- amorphous InGaZnO4 with a low mass density of 5.24 g cm⁻³, Ga atom (bonded to 4 O; 2.75 Å from the defect) at an O vacancy (charge 0; the missing O was bonded to 2 Ga and 1 Zn; nearest metals Zn at 1.4 Å, Ga at 1.7 Å, Ga at 2.8 Å, Ga at 3.6 Å and In at 3.7 Å): r2SCAN meta-GGA (remark: such values missed their lab check; a learned potential made the glass) C_Q (e²qQ/h) of ⁷¹Ga 17.0 MHz, η (EFG) 0.50
- amorphous Ga2O3, Ga atom (bonded to 5 O; 3.98 Å from the defect) at interstitial H (charge -1; as a hydroxyl; nearest metals Ga at 2.4 Å, Ga at 2.7 Å, Ga at 3.6 Å, Ga at 3.7 Å and Ga at 3.7 Å): r2SCAN meta-GGA (remark: such values missed their lab check; a learned potential made the glass; metals trap two of the electrons, and in HSE06 such forms are almost never as stable as charge +1) C_Q (e²qQ/h) of ⁷¹Ga 16.6 MHz, η (EFG) 0.16